Within r2SCAN meta-GGA, Na2SnIr2S6 [C2/m] is found to have a computed least direct gap with spin-orbit coupling of 2.06 eV.

Within r²SCAN+rVV10, Ra2PI [R-3m] is found to have a computed least direct gap with spin-orbit coupling of 1.35 eV.

potassium pentafluorobismuthate(III) [Pnma] was studied in r2SCAN meta-GGA, where its computed least direct gap with spin-orbit coupling equals 4.61 eV.

Within r²SCAN+rVV10, Tl2HgZnCl6 [C2/m] is found to have a computed least direct gap with spin-orbit coupling of 2.32 eV.